Computed values

* orthorhombic NiLuSi2 [Cmcm]: r2SCAN calculated density 7.79 g cm⁻³, energy relative to competing phases -36 meV/atom, density of states at the Fermi level 0.31 per eV per atom
* monoclinic Ni2Pr6N [C2/m]: r2SCAN calculated density 6.82 g cm⁻³, energy relative to competing phases 49 meV/atom, density of states at the Fermi level 0.88 per eV per atom